r2SCAN run on LaZnSbO (space group P4/nmm), antimony–zinc anti-site defect pair, charge: 0 finished: energy to exchange two nearby atoms = 4.39 eV
r2SCAN run on wurtzite zinc(II) selenide, selenium–zinc anti-site defect pair, charge: 0 (remark: ends as another defect, in which an exchanged atom lies far from the site that it was given) finished: energy to exchange two nearby atoms = 5.65 eV
r2SCAN run on SrRuO4 (space group I4_1/a), ruthenium–strontium anti-site defect pair, charge: 0 (remark: ends as another defect, in which an exchanged atom lies far from the site that it was given) finished: energy to exchange two nearby atoms = 3.16 eV
r2SCAN+rVV10 run on C2H6BaN8O4 (space group C2/c), nitrogen–oxygen anti-site defect pair, charge: 0 (remark: ends as another defect, in which a nearby atom has moved by 2.7 Å) finished: energy to exchange two nearby atoms = 1.92 eV